DFT results

| Formula | Symmetry | Method | Reciprocal of the direction-averaged inverse hole effective mass [m_e] |
|---|---|---|---|
| ordered MoSe₁.₂₅S₀.₇₅ | Cm | PBE+D3(BJ) | 0.841 |
| Ga2AlInO6 | R3 | DFT-PBE | 1.589 |